Computed values

rhombohedral MnFeAl4N6 (R3m, rhombohedral) by r²SCAN => E_f -1.15 eV atom⁻¹
SiO2 (R32) by r²SCAN => calculated energy gap 6.35 eV [experiment: SiO2 (phase not stated): band gap = 9.0 eV (300 K)]
hexagonal LuPtSn (P-62m, hexagonal), (30-32) facet by r²SCAN => vacuum work function 3.99 eV
orthorhombic ScMgB4 (Pmma, orthorhombic) by r²SCAN => r2SCAN logarithmically averaged phonon energy ħω_log 58.3 meV, λep⟨(ħω)²⟩ with the r²SCAN functional 1138 meV²
orthorhombic Re9Ir (Amm2, orthorhombic) by r²SCAN => TDDFT reflectance at 58.4 nm 47.8 %, TDDFT reflectance at 30.4 nm 0.33 %, TDDFT absorption depth at 58.4 nm 4.0 nm, TDDFT absorption depth at 30.4 nm 34.0 nm
tetragonal HfNb2Cu (P42/mmc, tetragonal) by Eliashberg theory (on r2SCAN's linear response, with PBEsol's spin-orbit correction) => Sommerfeld coefficient γ (r2SCAN, SOC-corrected where applicable) 20.14 mJ/(mol K²), anisotropic Eliashberg Tc (r2SCAN, with any spin-orbit correction) 10.4 K, dimensionless e-ph coupling constant 1.06, isotropic Eliashberg Tc (r2SCAN, SOC-corrected where applicable) 9.7 K, spread of the SC gap Δ(k) over the FS (r2SCAN, incl. any SOC correction) 63 %, defect-free London length λL calculated with r2SCAN, including the spin-orbit correction if any 81 nm
tetragonal Y4ZrN5 (I4/m, tetragonal) by r2SCAN+rVV10 => B0 191 GPa
tetragonal CdAsP (P41212, tetragonal), temperature: 600, bands: hse06, carriers: electrons, doping: 19 by r2SCAN's bands fitted to HSE06's (with spin-orbit coupling) => HSE06 band gap of the underlying bands, including spin–orbit coupling 1.96 eV